Calculated properties

The model's 6 Si atoms bonded to two C, one N and one O in the 4H-SiC in a stack of nitrided 4H-SiC(11-20)/SiO2 stack was studied in PBEsol on HSE06 geometries (remark: atoms' shifts narrowly missed their lab check; one small model of the interface; the frozen core made Si's shifts 12% too large in test molecules), where its mean initial-state Si 2p binding-energy shift (relative to the mean line inside the 4H-SiC) equals 0.54 eV, its lowest initial-state Si 2p binding-energy shift (relative to the mean line inside the 4H-SiC) equals 0.36 eV and its highest initial-state Si 2p binding-energy shift (relative to the mean line inside the 4H-SiC) equals 0.96 eV. Within PBEsol on HSE06 geometries, the model's 3 Si atoms bonded to two N and two O in the amorphous Si3N4 in a stack of all-amorphous Al2O3-on-Si3N4 stack (remark: atoms' shifts narrowly missed their lab check; one small model of the interface; the frozen core made Si's shifts 12% too large in test molecules) is found to have a mean initial-state Si 2p core-level shift (CLS), referenced to the average BE inside the a-Si3N4 of 0.59 eV, a minimum Si 2p binding-energy shift in the initial-state approximation, referenced to the mean line inside the amorphous Si3N4 layer of 0.28 eV and a maximum initial-state Si 2p binding energy minus the corresponding average inside the amorphous Si3N4 of 0.90 eV.